Calculations on the (112) surface of YNiAl5 (space group P4/mmm) (no spin) with r2SCAN yield a surface energy per unit area of 1.3 J m-2.

With r2SCAN+rVV10, we obtain for a (001) slab of orthorhombic CsGaP (space group Immm) a surface energy per unit area of 0.3 J m-2.

With LDA, we obtain for the (20-1) surface of ScHf5N5 (space group C2/m) a surface energy per unit area of 1.9 J m-2.

With r2SCAN, we obtain for a (100) slab of tetragonal NaPt$_{2}$Zn$_{4}$ (space group P4$_{2}$/mnm) a surface energy per unit area of 0.7 J m-2.